Q: What does HSE06 ΔSCF give for a Ga atom (bonded to 3 O at 1.97 to 2.15 Å and 2 Sb at 2.68 to 2.73 Å; 0.5 Å into the GaSb from the interface) in a stack of overlayer of Al$_{2}$O$_{3}$ on (001)-oriented GaSb terminated by gallium atoms (remark: atoms' shifts narrowly missed their lab check; one small model of the interface)?
A: The Ga 2p CLS vs. mean BE inside GaSb is 0.81 eV.

Q: What does r2SCAN ΔSCF give for a Ga atom (with a share of the trapped electrons; neighbours O at 1.87, 1.90 and 2.02 Å; nearest metal Zn at 2.52 Å; 3.63 Å from the defect) at interstitial H (charge -1; as a hydroxyl; nearest metals Ga at 2.4 Å, In at 2.8 Å, Zn at 2.9 Å, Zn at 3.0 Å and Ga at 3.6 Å) in amorphous In-Ga-Zn-O (In:Ga:Zn = 3:2:1) (remark: not checked against measurements; a learned potential made the glass; it may ionize in a larger cell; metals trap two of the electrons, and in HSE06 such forms are almost never as stable as charge +1; includes a lasting rearrangement of the glass; without the cell's charged background, about 0.2 eV higher per unit of positive charge)?
A: The ΔBE(Ga 2p) relative to the Ga mean in the defect-free film is -0.86 eV.

Task: estimate the r2SCAN ΔSCF result for a Ga atom (with a share of the trapped electrons; neighbours O at 1.84, 1.88 and 1.91 Å; nearest metal In at 2.62 Å; 2.62 Å from the defect) at an O vacancy holding one H (charge -1; as H on metal; the missing O was bonded to 3 Ga; nearest metals Ga at 1.8 Å, Ga at 1.8 Å, Ga at 2.6 Å, Ga at 3.4 Å and Ga at 3.5 Å) in amorphous oxide of In and Ga in the atomic ratio 1:5 (remark: not checked against measurements; a learned potential made the glass; metals trap two of the electrons, and in HSE06 such forms are almost never as stable as charge +1; includes a lasting rearrangement of the glass; without the cell's charged background, about 0.2 eV higher per unit of positive charge).
Answer: ΔBE(Ga 2p) relative to the Ga mean in the defect-free film -0.26 eV

Q: What does r2SCAN ΔSCF give for a Ga atom (neighbours O at 1.83, 1.84, 1.85 and 1.88 Å; nearest metal Ga at 2.81 Å) in amorphous oxide of In and Ga in the atomic ratio 1:1 (quenched sample no. 8, free of defects) (remark: not checked against measurements; a learned potential made the glass)?
A: The ΔBE(Ga 2p) relative to the Ga mean in the defect-free film is 0.00 eV.

Task: estimate the r2SCAN ΔSCF on HSE06 geometries result for a Ga atom (bonded to 2 O at 1.78 to 2.12 Å and 2 N at 1.93 to 1.94 Å; 2.1 Å from the defect's centre; 0.6 Å into the GaN from the interface) at an N vacancy (charge +1; 0.6 Å into the GaN from the interface) in a stack of SiO$_{2}$ layer on the (1$\bar{1}$00) surface of GaN (remark: atoms' shifts narrowly missed their lab check; one small model of the interface; atoms move off their sites).
Answer: Ga 2p BE shift (reference: mean line position inside defect-free GaN) 1.19 eV

Q: What does LAK ΔSCF on r2SCAN geometries give for a random atom in amorphous oxide of In and Ga in the atomic ratio 3:1 (in the absence of defects) (remark: not checked against measurements; a learned potential made the glass)?
A: The avg. ΔBE(Ga 2p) (16 sites, vs. mean Ga BE of the defect-free film) is -0.06 eV, the Ga 2p chemical shift with respect to the average Ga 2p binding energy in the defect-free film, lowest of 16 sites is -0.39 eV, the shift in Ga 2p core-electron binding energy (ΔCEBE) from the Ga average of the film without defects, maximum of 16 sites is 0.29 eV, the 1σ of the Ga 2p CLS (N = 16 sites) is 0.23 eV, the Ga 2p BE shift vs. the defect-free film's Ga mean (average of the 9 sites with 4 O as bonded neighbors) is -0.05 eV and the Ga 2p BE shift vs. the defect-free film's Ga mean (average of the 6 sites with 5 O as bonded neighbors) is -0.06 eV.

Q: What does HSE06 ΔSCF on r2SCAN geometries give for the V$_{\mathrm{Ga}}$-V$_{\mathrm{P}}$ associate in zinc blende gallium phosphide [F$\bar{4}$3m, #216] (charge -2, atom: Ga with 4 P at 2.31 to 2.39 Å, 3.8 Å from the defect) (remark: such values missed their lab check, which had only other elements; one k-point can split like atoms by about 0.3 eV)?
A: The binding-energy shift of the Ga 2p photoemission peak from its position in the defect-free material is -0.86 eV.

Q: What does r2SCAN ΔSCF give for a metal with a share of the trapped electrons at an O vacancy (charge 0) in amorphous oxide of Ga and Zn in the atomic ratio 1:1 (remark: not checked against measurements; a learned potential made the glass; some sites include a lasting rearrangement of the glass)?
A: The avg. ΔBE(Ga 2p) (38 Ga sites, vs. mean Ga BE of the defect-free film) is -0.31 eV, the Ga 2p XPS binding-energy shift from the element's average in the defect-free film (lowest of 38 sites occupied by Ga) is -0.98 eV, the Ga 2p core-level shift (CLS) from the mean Ga 2p BE of the defect-free film, maximum across the 38 sites that are Ga is 0.14 eV, the 1σ scatter in ΔE$_{B}$(Ga 2p) over 38 sites where the atom is Ga is 0.25 eV, the avg. ΔBE(Zn 2p) (21 Zn sites, vs. mean Zn BE of the defect-free film) is 0.16 eV and the Zn 2p XPS binding-energy shift from the element's average in the defect-free film (lowest of 21 sites occupied by Zn) is -0.37 eV.